Computed values

Formula, Case, Theory, Remark, Result
F occupying the oxygen site in underdense a-InGaZnO₄ (ρ = 5.24 g cm⁻³), "O site with Ga–O = 1.83 Å, Zn–O = 1.98 Å and In–O = 2.05 Å before defect formation", hybrid DFT (HSE06), a learned potential made the glass; not checked against measurements; one site in one model; includes a lasting rearrangement of the glass, transition level (-/+) below E_c -0.19 eV
an interstitial O2 molecule in amorphous Ga2O3, "at a site beside a void where it rests at charge 0 as a triplet O2 molecule, with O bonded to no metal, and O bonded to no metal", DD-PBE0, "a learned potential made the glass; not checked against measurements, and a related check on crystals missed; one site in one model", transition level (2-/0) below E_c 1.80 eV; acceptor level (-/0) below E_c 2.00 eV; double acceptor level (2-/-) below E_c 1.60 eV
self-trapped-hole peroxide center with net charge +2 in amorphous In-Ga mixed oxide ([In]:[Ga] = 3:1), "in a few-Å radius around an O site at the VB edge, original nearest neighbors Ga 1.82 Å, In 2.06 Å, In 2.10 Å", DD-PBE0, "a learned potential made the glass; not checked against measurements, and a related check on crystals missed; one site in one model", transition level (0/2+) below E_c 1.30 eV; transition level (0/2+) above E_v 1.72 eV
one N atom replacing one O atom in amorphous In-Ga-Zn oxide (In:Ga:Zn atomic ratio 2:1:1), "O site, original bond lengths 1.98 Å (Zn) and 2.07, 2.15, 2.28 Å (In)", DD-PBE0, "a learned potential made the glass; not checked against measurements, and a related check on crystals missed; a single hole may be bound too weakly; one site in one model", donor level (0/+) below E_c 0.49 eV; acceptor level (-/0) below E_c 1.43 eV; donor level (0/+) above E_v 2.61 eV; acceptor level (-/0) above E_v 1.67 eV
N dopant at the O site of amorphous Ga-Zn-O with cation ratio Ga:Zn = 5:1, "at an O site with original Ga–O bond lengths of 1.85, 1.85 and 1.89 Å", HISS, "a learned potential made the glass; not checked against measurements, and a related check on crystals missed; one site in one model", transition level (-/+) below E_c 1.54 eV; transition level (-/+) above E_v 2.90 eV
N dopant at the O site of amorphous In-Zn-O with cation ratio In:Zn = 1:2, site-averaged, DD-PBE0, "a learned potential made the glass; not checked against measurements, and a related check on crystals missed; a single hole may be bound too weakly", donor level (0/+) below E_c 0.68 eV; acceptor level (-/0) below E_c 0.91 eV; donor level (0/+) above E_v 2.07 eV; acceptor level (-/0) above E_v 1.83 eV
F dopant at the O site of amorphous In-Ga-O with cation ratio In:Ga = 2:1, "3-fold O site, pre-defect distances 1.85/1.87 Å to Ga and 2.30 Å to In", HSE06 (relaxed in HSE06), a learned potential made the glass; not checked against measurements; one site in one model; may include the glass's own relaxation; the glass itself moved as HSE06 relaxed it, transition level (-/+) below E_c -1.22 eV